[r2SCAN meta-GGA] rhombohedral Cs2 K7 in #166: ρ = 1.09 g cm⁻³, energy above the convex hull of competing phases = 24 meV per atom, cohesion energy = 0.79 eV atom⁻¹, N(E_F) = 0.82 per eV per atom
[B3LYP] triclinic Cu8 Hf1 S12 Sn3 in #1: ρ = 4.59 g cm⁻³, energy above the convex hull of competing phases = 20 meV per atom
[r2SCAN meta-GGA] tetragonal Mg1 Pd2 Tb2 in #127: ρ = 8.30 g cm⁻³, energy above the convex hull of competing phases = -1 meV per atom, N(E_F) = 0.70 per eV per atom
[r2SCAN meta-GGA] TiO2-II in Pbcn: ρ = 4.33 g cm⁻³, energy above the convex hull of competing phases = 8 meV per atom, cohesion energy = 6.76 eV atom⁻¹; vs experiment: density 4.329 g/cm³ (TiO2 II (α-PbO2 type)); TiO2 (phase not stated): cohesive energy 1913 kJ/mol (enthalpy of atomisation at 298.15 K)
[r2SCAN meta-GGA] monoclinic C2 Nb5 in #15: ρ = 7.83 g cm⁻³, energy above the convex hull of competing phases = 89 meV per atom, cohesion energy = 7.17 eV atom⁻¹, N(E_F) = 0.55 per eV per atom
[r2SCAN meta-GGA] AcIr2Al2 in P4/nmm: ρ = 11.24 g cm⁻³, energy above the convex hull of competing phases = -15 meV per atom, cohesion energy = 5.91 eV atom⁻¹, N(E_F) = 0.37 per eV per atom
[r2SCAN meta-GGA] tetragonal O3 Rh1 Sr1 in #140: ρ = 6.54 g cm⁻³, energy above the convex hull of competing phases = 34 meV per atom, cohesion energy = 4.96 eV atom⁻¹, N(E_F) = 0.33 per eV per atom
[r2SCAN meta-GGA] orthorhombic Fe1 Pd5 in #65: ρ = 11.15 g cm⁻³, energy above the convex hull of competing phases = -4 meV per atom, cohesion energy = 4.32 eV atom⁻¹, N(E_F) = 0.69 per eV per atom
[r2SCAN+U] orthorhombic Cr1 O4 Ta1 in #65: ρ = 7.57 g cm⁻³, energy above the convex hull of competing phases = 24 meV per atom
[r2SCAN+rVV10] hexagonal Al1 N1 V2 in #194, without spin polarization: ρ = 5.18 g cm⁻³, cohesion energy = 5.52 eV atom⁻¹, N(E_F) = 0.565 per eV per atom
[r2SCAN+rVV10] orthorhombic Ag1 Cd2 In1 S4 in #31: ρ = 4.85 g cm⁻³, energy above the convex hull of competing phases = 4 meV per atom, cohesion energy = 3.27 eV atom⁻¹
[r2SCAN meta-GGA] SmRh3B in Pm-3m: ρ = 10.50 g cm⁻³, energy above the convex hull of competing phases = -54 meV per atom, N(E_F) = 0.57 per eV per atom